Simulation summary

## GaSb-I, Va_Sb-Ga_Sb, charge state -1
r2SCAN results
Ga Bader charge (one atom, 3.8 Å from the defect center): 0.29 e
Ga Bader charge (one atom, 4.1 Å from the defect center): 0.21 e
Ga Bader charge (one atom, 4.4 Å from the defect center): 0.22 e
Sb Bader charge (one atom, 4.8 Å from the defect center): -0.32 e
Sb Bader charge (one atom, 5.5 Å from the defect center): -0.31 e
Sb Bader charge (one atom, 5.6 Å from the defect center): -0.32 e

## alpha-Al₂O₃, Y_Al-Ga_Al, charge 0, atom: Ga with 6 O at 1.92 to 2.04 Å, part of the defect
r2SCAN results
ground-state Bader charge of Ga: 1.98 e